Simulation summary

ordered Ta0.25Nb0.75 in Fm-3m, cubic by DFT-r2SCAN → density of states within about 0.4 eV of the Fermi level 1.321 states/eV per atom, highest zone-centre vibration of the computed cell 207.3 cm⁻¹, energy of mixing from Nb and Ta in the Im-3m structure 3.767 meV/atom
TiSiC2 in P3m1, trigonal, Nb_Ti defect (site 2 of 3), substituted fraction x = 1/12 by DFT-PBE (remark: doubtful: the moment doesn't fit the electron count, so bands are partly filled on this k-mesh) → calculated widest gap near the Fermi level 0.950 eV, calculated gap between filled and empty levels 0.000 eV
ordered Mg0.125Zn0.875O in Amm2, orthorhombic by DFT-PBEsol → lattice constant a 3.224 Å, lattice constant b 12.87 Å, lattice constant c 9.081 Å
TiWAl3Sn in Fdd2 by PET-OMAD-S (machine-learned potential) → shear modulus (Hill average) 47.19 GPa, Young's modulus (Hill average) 120.6 GPa, highest zone-centre vibration of the computed cell 395.9 cm⁻¹, Poisson's ratio (Hill average) 0.278, longitudinal speed of sound in a polycrystal 4.979 km/s, transverse speed of sound in a polycrystal 2.760 km/s
Cu2Sb in P4/nmm, Ag substituting for Cu (12-fold site), under -1.5% of biaxial strain in the (001) plane, 1 in 16 by DFT-PBE → density of states within about 0.4 eV of the Fermi level 0.307 states/eV per atom
wurtzite aluminum antimonide(10-10) surface, 11.3-Å-thick slab by MS2 → ionization energy 5.09 eV; vs measured: AlSb (phase not stated): ionisation energy = 5.22 eV (photothreshold)
ordered Sn0.2Si0.8C in R3m, rhombohedral, neutral Si_Sn defect, 40 atoms per supercell, pure elements as reference by DFT-PBEsol (remark: doubtful: it includes the strain energy of another functional's geometry) → formation energy -3.32 eV
CuAgAl2Se4 in I-4 by mBJ → calculated widest gap near the Fermi level 1.856 eV, calculated gap between filled and empty levels 1.856 eV
niobium diselenide in P63/mmc, hexagonal, neutral V_Se defect, 24-atom supercell by PBE+D3(BJ) (remark: doubtful) → density of states within about 0.4 eV of the Fermi level 0.562 states/eV per atom
V6GaSi in Pm-3, cubic, Ge_Ga defect, substituted fraction x = 1/4 by DFT-PBEsol → lattice constant a 4.699 Å, mean distance from the doped site to its 12 nearest neighbours 2.632 Å, change in volume per atom -0.174 %
ordered Zr0.5Ti0.5Si(100) surface in Pmn21, orthorhombic, 5.6-Å-thick slab by optB88-vdW → density of states within about 0.2 eV of the Fermi level 0.552 states/eV per atom
AgAl(10-10) surface in R-3m, rhombohedral, 5.1-Å-thick slab by DFT-PBEsol → mean distance to the nearest neighbour 2.608 Å, distance between the film's outermost nuclei 4.493 Å, shortest distance between two atoms 2.589 Å
theta-Al2O3 in C2/m, (100) surface, 11.6 Å film by HSE06@PBE → calculated band gap 6.10 eV; vs measured: bulk Al2O3 (θ, C2/m): band gap = 7.4 eV
YInN2(110) surface in P4/mmm, tetragonal, 7.2-Å-thick slab by PET-OMat-S (machine-learned potential) → surface energy 0.79 J/m²
MoPt2-type VNi2(110) surface, 6.1-Å-thick slab by DFT (LDA) → density of states within about 0.2 eV of the Fermi level 0.964 states/eV per atom
KYF4 in R-3m, (11-20) surface, 8.1 Å film by DFT (LDA) → ionization energy 7.95 eV
Co2NiSi6(100) surface in I4/mmm, tetragonal, 5.7-Å-thick slab by DFT-PBEsol (remark: doubtful: it includes the strain energy of another functional's geometry) → surface energy 1.94 J/m²
RbFeS2 in C2/c, monoclinic by DFT-r2SCAN → magnetic moment 0.75 μB per atom
ω-tungsten diboride, Ta_W defect, 8.33% Ta doping by DFT-PBEsol (remark: doubtful: the average over energy may be far from the value at the Fermi level itself, and can even change the other way) → density of states within about 0.4 eV of the Fermi level 0.281 states/eV per atom
Bi2Sb2Se3Te2S in Cm, monoclinic by PBE+D3(BJ) → volume 28.7 Å³ per atom
W2MoS6 in Cm, monoclinic by HSE06@PBE → calculated smallest direct gap 2.085 eV
ScTaC2 in R-3m, (11-20) surface, 6.4 Å film by DFT-PBEsol → work function 3.25 eV
sodium ferrite in C2/m, monoclinic, Ni_Fe defect, substituted fraction x = 1/8 by DFT-PBEsol (remark: doubtful: the run may have ended in a false, metastable or unconverged electronic or spin state) → substitution energy 1.19 eV
PbSbS2Br(100) surface in C2/m, monoclinic, 13.7-Å-thick slab by PBE0@PBE → electron affinity 3.81 eV